First-principles data

When Ba3SrCa2Te6 (C2/m) is calculated with r2SCAN and r2SCAN+rVV10, the highest polar longitudinal frequency is 194 cm-1.
When AlF3 (P4/nmm) is calculated with DFT (r2SCAN), the electron Frohlich coupling is 3.29, the electron polaron binding is 269 meV, the electron polaron mass is 1.2 m_e, the hole Frohlich coupling is 9.19 and the mean longitudinal polar phonon is 78 meV.
When wurtzite cadmium(II) telluride (P6_3mc) is calculated with r2SCAN+rVV10, the rms displacement along one axis at 298 K (Cd) is 0.159 Å and the rms displacement along one axis at 298 K (Te) is 0.137 Å.
We ran r2SCAN+rVV10 and r2SCAN on Ag3NbSe4 (P-43m) and found that its strongest infrared line is 281 cm-1, its strongest infrared line's intensity is 227 km/mol, its total infrared intensity is 257 km/mol and its highest polar longitudinal frequency is 286 cm-1.